DFT results

With HSE06, we obtain for the (11-20) surface of HgZn3S3Se [R3m, #160] (3.9 Å thick film) a mean distance to the nearest neighbour of 2.305 Å, a distance between the film's outermost nuclei of 2.558 Å and a shortest distance between two atoms of 2.257 Å.
With vdW-DF, we obtain for Y2SiS [I41/amd, #141] a calculated band gap of 0.00 eV.
With r²SCAN, we obtain for Pd2B [Pnnm] a density of states within about 0.4 eV of the Fermi level of 0.254 states/eV per atom.
Calculations on TiSi2-type TiGe2 with TPSS (remark: doubtful: it includes the strain energy of another functional's geometry) yield a formation energy of -0.52 eV per atom.
With SG4, we obtain for Ba3Zn11 [Immm, #71] a density of states within about 0.4 eV of the Fermi level of 0.481 states/eV per atom.
Calculations on a Lu-for-Y substitution in YCo2Ga2 [I4/mmm, #139] (sublattice concentration 1/5) with r2SCAN+rVV10 yield a substitution energy of 0.21 eV.
With r2SCAN+D3(BJ)-ATM, we obtain for the (100) surface of Rh2AgGa2 [P4/mbm, #127] (10.6 Å thick film) a surface energy of 2.01 J/m².
With r²SCAN, we obtain for a neutral N interstitial defect in Sr3GaO [Pm-3m, #221] (40-site supercell) a largest shift of a host atom of 0.357 Å.
Calculations on a Si-for-C substitution in antiperovskite Co3SnC [Pm-3m, #221] (sublattice concentration 1/7) with GGA-PBEsol yield a lattice constant a of 3.847 Å, a mean distance from the doped site to its 6 nearest neighbours of 2.220 Å and a change in volume per atom of 4.219 %.
With GGA-PBEsol, we obtain for the (10-10) surface of Na3Sr3Sb2Bi [P-62m, #189] (21.3 Å thick film) an ionization energy of 2.85 eV.
With r2SCAN+D3(BJ), we obtain for a Ta-for-Bi substitution (site 1 of 3) in nevskite (BiSe) [P-3m1, #164] (sublattice concentration 1/18) a lattice constant a of 4.208 Å, a lattice constant c of 23.14 Å, a mean distance from the doped site to its 6 nearest neighbours of 2.658 Å and a change in volume per atom of -1.294 %.
Calculations on the (100) surface of In3B2PAs4 [Imm2, #44] (7.6 Å thick film) with mBEEF yield a density of states within about 0.2 eV of the Fermi level of 0.093 states/eV per atom.
With GGA-PBEsol, we obtain for La2Ir2Cu [Immm] a density of states within about 0.2 eV of the Fermi level of 0.619 states/eV per atom, a shear modulus (Hill average) of 26.71 GPa, a Young's modulus (Hill average) of 74.57 GPa, a Poisson's ratio (Hill average) of 0.396, a longitudinal speed of sound in a polycrystal of 3.649 km/s and a transverse speed of sound in a polycrystal of 1.514 km/s.
With r²SCAN, we obtain for the (110) surface of ZnO [I4cm, #108] (9.0 Å thick film) a surface energy of 1.08 J/m².
With MACE-MPA-0 (machine-learned potential), we obtain for RhNiCu4 [P4/mmm, #123] a lowest optical phonon at the zone centre (negative if imaginary) of 81.29 cm⁻¹.
Calculations on the (001) surface of ZrNbSn [I4/mmm, #139] (15.4 Å thick film) with rMS-RPBEl yield a work function of 3.39 eV.
With r²SCAN, we obtain for an In-for-Ga substitution (site 1 of 3) in Sr2Au3Ga4Sb [C222, #21] (sublattice concentration 1/12) a lattice constant a of 6.359 Å, a lattice constant b of 6.418 Å, a lattice constant c of 11.07 Å, a mean distance from the doped site to its 4 nearest neighbours of 2.754 Å and a change in volume per atom of 1.305 %.
Calculations on MgAgCu2 [I-4m2, #119] with EAM (force field) yield an elastic constant C11 of 106.8 GPa, an elastic constant C12 of 117.1 GPa, an elastic constant C13 of 92.88 GPa, an elastic constant C33 of 128.5 GPa and an elastic constant C44 of 39.45 GPa.
Calculations on NdRu2P2 [I4/mmm, #139] with MS-B86bl (remark: not the ground state) yield a magnetic moment of 0.68 μB per atom.
Calculations on CaPt2Ga2 [I4/mmm, #139] with MS-B86bl yield a density of states within about 0.2 eV of the Fermi level of 0.422 states/eV per atom.
Calculations on the (001) surface of AgPbAsS3 [P21/c] (3.6 Å film) with HSE12 yield a calculated smallest direct gap of 2.825 eV.
Calculations on a neutral Ti vacancy (site 3 of 3) in Ti5Fe4Ga [P4/mmm] (40-atom cell) with r²SCAN yield a density of states within about 0.4 eV of the Fermi level of 0.372 states/eV per atom.
With LDA, we obtain for Sb substituting for Si in alpha-quartz SiO2 [P3221] (11.1% Sb) a net spin moment of the cell of 1 μB and a largest spin moment on one atom of 0.199 μB.
With r²SCAN, we obtain for AgCdGaTe2Se [Cc, #9] a volume of 30.1 Å³ per atom.